| compound | space group | system | method | remark | result |
|---|---|---|---|---|---|
| ordered HfS0.75SeTe0.25 | P3m1 | Lu at the Hf position (site 2 of 4), 1/12 substitution | rVV10 | - | density of electronic states g(E) within roughly 0.4 eV on either side of the Fermi level 0.169 states/eV per atom |
| RbGaBiH | P3m1 | neutral Bi-site vacancy, supercell size: 36 atoms | r²SCAN | - | avg. 1NN radial relaxation around the defect (+ outward, − inward) -0.239 Å; largest host-atom relaxation distance 0.317 Å |
| Lu2PdCu | Pmc2_1 | - | PET-OMat-S (machine-learned potential) | - | average volume per atom 20.6 Å³ per atom |
| CaBiBS4 | C2/m | - | HISS+SOC | - | calculated lowest direct bandgap 2.951 eV; reciprocal of the direction-averaged inverse hole effective mass 0.627 m_0 |
| MnFePt2Ni2 | P1 | Co at the Ni position, 1/8 substitution | r²SCAN | doubtful | density of electronic states g(E) within roughly 0.4 eV on either side of the Fermi level 0.888 states/eV per atom; spin polarization around the Fermi energy -11.77 %; total spin moment m_s of the cell 3.672 μ_B; maximum site-projected spin moment 3.811 μ_B |
| Ca2AgAl7 | P4mm | Pb at the Ag position, 1/4 substitution | PET-OMat-S (machine-learned potential) | - | ΔE_sub 1.09 eV |
| alpha-Zn3BPO7 | - | Fe at the Zn position (site 1 of 3), 1/12 substitution | r²SCAN | - | calculated energy gap between occupied and unoccupied states 1.293 eV |
| Rb2CuAuCl6 | I4/mmm | - | GGA-PBEsol | - | Debye temperature Θ_D from the average sound velocity 152.7 K |
| ordered Hf0.5Ti0.5N | P6_3/mmc | neutral Ti-site vacancy, supercell size: 32 atoms | GGA-PBEsol | - | density of electronic states g(E) within roughly 0.4 eV on either side of the Fermi level 0.218 states/eV per atom |
| Ca4GeTe3Se2 | P1 | - | revTPSS | doubtful: it includes the strain energy of another functional's geometry | mixing energy relative to Ca4GeSe5 and Ca4GeTe5 in the I4 structure 23.38 meV/atom |
| orthorhombic La2CoO4 | - | - | HSE | - | magnetization M 0.43 μB/atom |
| CoNi2Cu5 | Pm | neutral Ni vacancy (next to 1 Co, 7 Cu and 4 Ni), 32-atom cell, from the pure elements | MACE-MPA-0 (machine-learned potential) | - | ΔE_f 1.32 eV |
| Mg3Cd2ZnSe6 | P3m1 | Bi at the Se position (next to 1 Mg and 3 Zn), 1/24 substitution | TASK | doubtful: the moment doesn't fit the electron count, so bands are partly filled on this k-mesh | total spin moment m_s of the cell 0.786 μ_B; maximum site-projected spin moment 0.262 μ_B |
| Mg3Y3Rh2Zn | P-62m | - | WC | - | density of electronic states g(E) within roughly 0.2 eV on either side of the Fermi level 0.627 states/eV per atom |
| MoPtPd | Imm2 | (010) surface plane, 9.8 Å thin film | HISS | - | vacuum work function 4.76 eV |
| Rb3Te2Se | P3 | - | vdW-DF2 | - | average volume per atom 47.9 Å³ per atom |
| MgCu2SiS2Se2 | Fmm2 | - | MACE-MPA-0 (machine-learned potential) | - | average volume per atom 20.7 Å³ per atom |
| Co2Sb3 | R-3c | (10-11) surface plane, 5.2 Å thin film | GGA-PBEsol | - | vacuum work function 4.51 eV |
| BeCdGe2As4 | I-4 | neutral Li interstitial, 32-atom host supercell, chemical potentials taken from the elemental phases | LDA | doubtful: it includes the strain energy of another functional's geometry | ΔE_f -0.42 eV |
| FePd2Zn | P4/mmm | (110) surface, 5.9 Å film | PBEsol+DMFT | - | largest long-lived d-shell local moment in the paramagnetic state 2.929 μ_B; maximum equal-time d-shell moment 3.007 μ_B |
| SrTiIr | P4/nmm | Mo at the Ti position, 1/8 substitution | optB86b-vdW | - | density of electronic states g(E) within roughly 0.4 eV on either side of the Fermi level 0.915 states/eV per atom |
| LaFeO3 | R-3c | (11-20) surface, 5.4 Å film | HISS | - | magnetization M 1.00 μB/atom |
| CaCoNiGe2 | I-4m2 | (100) surface, 7.9 Å film | r2SCAN+rVV10 | doubtful: it includes the strain energy of another functional's geometry | surface energy σ 1.64 J/m2 |
| NiAg3Cu2Al8 | Pm | - | r²SCAN | - | density of electronic states g(E) within roughly 0.4 eV on either side of the Fermi level 0.320 states/eV per atom |
| FeAu4 | - | film, in (101) orientation,, film thickness ~8 Å, {551}-oriented with respect to the parent cubic axes, Ag in place of the outermost Au | HSE | - | density of electronic states g(E) within roughly 0.2 eV on either side of the Fermi level 0.281 states/eV per atom; spin polarization around the Fermi energy -14.02 %; maximum site-projected spin moment 3.416 μ_B |
| CaRu4Sn6 | I-42m | - | GGA-PBEsol | - | lowest optical phonon frequency at Γ (imaginary shown as negative) 66.01 1/cm |
| In2Ga2STe5 | Cm | - | HSE | - | calculated largest E_g near the Fermi energy 0.626 eV; calculated energy gap between occupied and unoccupied states 0.626 eV |
| PdAg8 | I4/mmm | - | optB86b-vdW | doubtful: it includes the strain energy of another functional's geometry | formation energy per atom -0.03 eV atom⁻¹ |
| Bi2Se3 | P21/m | (100) surface, 21.7 Å film | HSE | - | average nearest-neighbor distance 2.796 Å; film thickness (nucleus to nucleus) 21.17 Å; minimum nearest-neighbour distance 2.701 Å |
| auricupride (AuCu3) | - | In at the Au position, 1/8 substitution | LDA | doubtful: it includes the strain energy of another functional's geometry | ΔE_sub 0.41 eV |
| Na4SnSe4 | P-421c | (001) surface, 14.5 Å film | GGA-PBEsol | - | IP 5.63 eV |
| Ti4RuAlN2 | P-6m2 | Sn at the Ru position, 1/4 substitution | r²SCAN | doubtful | ΔE_sub -0.10 eV |